Computed values

Q: What does PBEsol with spin–orbit coupling + Landauer transport give for the Σ33 (118)[1-10] symmetric tilt grain boundary in bcc W (remark: the same calculation in r2SCAN missed its lab check)?
A: The areal resistance is 1.19 fΩ m², the average reflection probability R is 49.1 % and the Landauer–Büttiker conductance per unit area is 0.4141 ×10¹⁵ S/m².

Q: What does PBEsol with spin–orbit coupling + Landauer transport give for the bcc Mo(110) / W-terminated W5Si3-type W5Si3(110) junction (stack order bottom → top, 18:4 coincidence-lattice match, strained by at most 2.3%, twist angle 7° between consecutive crystals' close-packed rows) (remark: the same calculation in r2SCAN missed its lab check on sharp joins of pure metals; an idealized interface; may not be converged)?
A: The areal resistance is 2.64 fΩ m², the ⟨R⟩ for electrons impinging from the bottom Mo lead is 79.3 %, the mean backscattering probability for electrons from the upper W₅Si₃ is 47.6 % and the Landauer–Büttiker conductance per unit area is 0.2399 ×10¹⁵ S/m².

Task: estimate the r2SCAN + Landauer transport result for the D023 Al3Zr(114) / 7.7 F atoms per nm² / D023 Al3Zr(114) junction (stacking from bottom to top, close-packed rows parallel, leads aligned) (remark: this method missed its lab check on sharp joins of pure metals; an idealized interface).
Answer: areal resistance 2.89 fΩ m², average reflection probability R 52.4 % and Landauer–Büttiker conductance per unit area 0.1813 ×10¹⁵ S/m²

Q: What does LAK + Landauer transport give for the Σ19 (331)[1-10] symmetric tilt grain boundary in bcc Nb (remark: the same calculation in r2SCAN missed its lab check)?
A: The areal resistance is 0.654 fΩ m², the average reflection probability R is 54.7 % and the Landauer–Büttiker conductance per unit area is 0.8354 ×10¹⁵ S/m².

Task: estimate the PBEsol with spin–orbit coupling + Landauer transport result for the intrinsic stacking fault on (1 1 1) with displacement vector 1/6[1 1 -2] in fcc Ir (remark: the same calculation in r2SCAN missed its lab check).
Answer: areal resistance 0.203 fΩ m², average reflection probability R 27.0 % and Landauer–Büttiker conductance per unit area 1.325 ×10¹⁵ S/m²

Q: What does LDA + Landauer transport give for the (336̄1) twin–matrix interface in TaN (structure type WC) (remark: the same calculation in r2SCAN missed its lab check on pure metals' clean boundaries; sensitive to the cell, as the crystal has few channels; its magnetic state is unsure)?
A: The areal resistance is 69.0 fΩ m², the average reflection probability R is 76.2 % and the Landauer–Büttiker conductance per unit area is 0.01105 ×10¹⁵ S/m².

Task: estimate the PBEsol with spin–orbit coupling + Landauer transport result for the Σ3 (111)[1-10] symmetric tilt grain boundary (coherent twin) in fcc Au (remark: the same calculation in r2SCAN missed its lab check).
Answer: areal resistance 0.0536 fΩ m², average reflection probability R 4.30 % and Landauer–Büttiker conductance per unit area 0.8022 ×10¹⁵ S/m²

Q: What does r2SCAN + Landauer transport give for the Σ35 (513)[11-2] symmetric tilt grain boundary in bcc Mo (remark: this method missed its lab check; may not be converged)?
A: The areal resistance is 0.876 fΩ m², the average reflection probability R is 51.2 % and the Landauer–Büttiker conductance per unit area is 0.5844 ×10¹⁵ S/m².